1. wurtzite zinc oxide (P6_3mc, hexagonal), nitrogen–tin defect pair (N_O–Sn_Zn), Cs-symmetric defect, net charge +1: HSE06 at r2SCAN's lattice average distance between the defect N atom and 3 neighboring Zn atoms 1.966 Å